First-principles data

LaRh6Se8 (space group R-3), neutral Se-on-Rh antisite, 30-atom cell, from the pure elements / r²SCAN-L (remark: doubtful: it includes the strain energy of another functional's geometry) / formation enthalpy 1.59 eV
indium gallium aluminum phosphide (InGa2AlP4) (space group Pm), Hg_In, 1 of 4 replaced / rev-vdW-DF2 (remark: doubtful: it includes the strain energy of another functional's geometry) / substitution energy E_sub 1.50 eV
D03 Fe3Ge(110) surface, 4.0 Å slab / PBEsol / surface energy γ 2.13 J m-2
CsLaSTe(11-20) surface (space group R3m), 6.7 Å slab / r2SCAN / surface energy γ 0.50 J m-2
calcium magnesium platinum germanide (Ca2MgPt4Ge3) (space group C222), Au_Pt (site 2 of 3), 1 of 12 replaced / r2SCAN / lattice constant a 6.016 Å / unit-cell parameter b 5.988 Å / c 10.60 Å / average of the 4 shortest interatomic distances from the doping site 2.570 Å / ΔV_atom/V_atom 1.086 %
MgGa2GeN4 (space group I-42m), S_N, 1 of 20 replaced / mTASK / calculated maximum gap around the Fermi energy 2.975 eV / calculated electronic gap between occupied and empty levels 0.000 eV
strontium thallium tin chloride (SrTl2SnCl6) (space group R3) / HSE06 / calculated maximum gap around the Fermi energy 4.305 eV / calculated electronic gap between occupied and empty levels 4.305 eV
VCr3 intermetallic (space group Cmcm), (010)-oriented surface, 8.0 Å slab / LDA / density of states within about 0.2 eV of the Fermi energy 0.975 states/eV per atom
HgZn4SSe4 (space group F222) / mBJ / lowest photon energy hν with α ≥ 10 μm⁻¹ 2.731 eV / spectral reflectance at 589 nm 22.34 % / n(589 nm) 2.780 / imaginary refractive index (589 nm) 0.173 / n(193 nm) 2.702 / imaginary refractive index (193 nm) 1.869
ordered Ba0.5Sr0.5F, (11-20) thin film, film thickness ~9 Å, plane indexed on the ordered lattice / rev-vdW-DF2 / density of states within about 0.2 eV of the Fermi energy 0.279 states/eV per atom
Nb5Au (space group Cmmm) / r2SCAN / density of states within about 0.4 eV of the Fermi energy 0.897 states/eV per atom
Ag2CdGeSe3Te(010) surface (space group Cm), 16.8 Å slab / LDA / calculated Eg (direct) 0.490 eV